DFT results

Al<sub>2</sub>YSc<sub>2</sub>N<sub>5</sub> (space group R3m), -1.5% biaxial strain in the (0001) plane | HISS | computed lowest direct bandgap 2.611 eV | elastic strain energy 8.501 meV per atom | half-trace of the in-plane stress tensor (compression negative) -8.787 GPa
WZn<sub>2</sub>MgO<sub>6</sub> (space group R3) | QSGW | computed lowest direct bandgap 5.687 eV
NaH2N (space group P-421m), -1.5% biaxial strain in the (001) plane, other dimensions held | HSE06+D3 | computed lowest direct bandgap 4.165 eV | elastic strain energy 1.282 meV per atom | half-trace of the in-plane stress tensor (compression negative) -1.150 GPa
SrBa<sub>2</sub>O<sub>3</sub> (space group Immm) | r2SCAN+D4 | computed lowest direct bandgap 2.551 eV
CuAuCs<sub>4</sub>As<sub>2</sub> (space group C2/m), -0.75% uniaxial strain along [100] | r2SCAN+rVV10 | computed lowest direct bandgap 1.235 eV
platinum monosulfide (PtS) (space group P4<sub>2</sub>/m), +0.75% biaxial strain in the (001) plane | DFT-PBEsol | computed lowest direct bandgap 0.310 eV [expt.: unstrained PtS (tetragonal, B17, P42/mmc): optical gap 0.8 eV (polycrystal)]
HgYCsBr<sub>6</sub> (space group P312), at 3 GPa | hybrid DFT (HSE06) | computed lowest direct bandgap 3.086 eV
AlGaPAs (space group R3m), -2% uniaxial strain along [0001] | SCAN0 | computed lowest direct bandgap 2.878 eV | elastic strain energy 4.135 meV per atom | σ<sub>uniaxial</sub> (tensile > 0) -3.149 GPa
Mg2Hg2Se3Te (space group P3m1), +2% biaxial strain in the (0001) plane | GW (G0W0@HSE06) | computed lowest direct bandgap 1.002 eV
Ge<sub>4</sub>RuP<sub>4</sub> (space group P1), +3% biaxial strain in the (001) plane, other dimensions held | vdW-DF2 | computed lowest direct bandgap 0.942 eV
zinc-blende lithium iodide | hybrid DFT (HSE06) | computed lowest direct bandgap 5.408 eV [expt.: LiI (Fm-3m): band gap 6.0 eV]
CaBaOS (space group P6<sub>3</sub>mc) | PBEsol+U | computed lowest direct bandgap 3.430 eV
NaLaS2 (space group R-3m) | hybrid DFT (HSE06) | computed lowest direct bandgap 3.885 eV
SnSrSc<sub>2</sub>O<sub>6</sub> (space group R3), on the lattice of Sc2CaSnO6 | DD-r2SCANH | computed lowest direct bandgap 6.328 eV
C<sub>5</sub>P<sub>4</sub> (space group R3c) | r2SCAN+D3(BJ) | computed lowest direct bandgap 2.846 eV
K2SrZn2S4 (space group C2/m) | DFT (LDA) | computed lowest direct bandgap 1.938 eV
Al4AsSb3 (space group P-4m2) | DFT (r2SCAN) | computed lowest direct bandgap 1.240 eV
Ga<sub>2</sub>Na<sub>2</sub>SeTe<sub>3</sub> (space group C2) | hybrid DFT (HSE06) | computed lowest direct bandgap 2.443 eV
PbMg<sub>2</sub>S<sub>3</sub> (space group P-3m1), +2% biaxial strain in the (0001) plane, other dimensions held | hybrid DFT (HSE06) | computed lowest direct bandgap 2.442 eV
Sn<sub>2</sub>TiS<sub>3</sub>Se<sub>3</sub> (space group R3) | rVV10 (remark: doubtful: the gap is so narrow that the bands may be crossed or inverted) | computed lowest direct bandgap 0.420 eV
BiHgLiF<sub>6</sub> (space group P3), +0.5% uniaxial strain along [0001] | vdW-DF-cx | computed lowest direct bandgap 3.809 eV
Al<sub>2</sub>InNAs<sub>2</sub> (space group Imm2), -2.25% biaxial strain in the (100) plane, other dimensions held | hybrid DFT (HSE06) | computed lowest direct bandgap 1.121 eV | elastic strain energy 14.71 meV per atom | half-trace of the in-plane stress tensor (compression negative) -5.571 GPa
BSeCl (space group Amm2), -1% uniaxial strain along [010] | EV93 | computed lowest direct bandgap 2.104 eV
Sr<sub>2</sub>TeBr<sub>2</sub> (space group R-3m) | HSE06+D3 | computed lowest direct bandgap 4.017 eV
NaCuC2 (space group P4/mmm) | HISS+SOC | computed lowest direct bandgap 2.659 eV | hole effective mass (harmonic mean over directions) 1.483 m_e | arithmetic mean of the Voigt and Reuss shear moduli 21.77 GPa | modulus of elasticity (Hill average) 55.97 GPa | C11 44.82 GPa | C12 12.75 GPa
Cu<sub>2</sub>LiKBr<sub>4</sub> (space group I222) | HISS | computed lowest direct bandgap 5.121 eV
In<sub>2</sub>ScN<sub>3</sub> (space group P3m1), +2% biaxial strain in the (0001) plane, other dimensions held | DFT (r2SCAN) | computed lowest direct bandgap 0.921 eV
zinc-blende SiGe (space group F-43m), +0.5% biaxial strain in the (111) plane | DFT (r2SCAN) | computed lowest direct bandgap 2.000 eV
Li3LaSb2 (space group P-3m1) | DFT (r2SCAN) | computed lowest direct bandgap 1.008 eV
HgAg<sub>2</sub>Br<sub>2</sub>I<sub>2</sub> (space group P1), +1.5% biaxial strain in the (010) plane, other dimensions held | hybrid DFT (HSE06) | computed lowest direct bandgap 2.323 eV
wakefieldite (yttrium orthovanadate) | hybrid DFT (HSE06) | computed lowest direct bandgap 4.442 eV [expt.: band gap 3.8 eV]
La<sub>2</sub>SeO<sub>5</sub> (space group Aem2) | TPSSh | computed lowest direct bandgap 4.623 eV